First-principles data

GeSi₂N₄ (#11), +2% (001) biaxial strain, out-of-plane dimension fixed; DFT (PBE); mean distance to the closest neighbouring atom: 1.776 angstrom; shortest Ge nearest-neighbour distance: 1.853 angstrom; longest Ge–neighbour distance in the first coordination sphere: 1.891 angstrom
HfSnO4 (P-4m2); PBE0; computed Eg^dir: 4.389 eV